When V_N^0 in WMoN2 (No. 194) (supercell of 32 atoms) is calculated with DFT-PBE, the mean density of states in a window of roughly ±0.4 eV centred on EF is 0.399 states/eV per atom.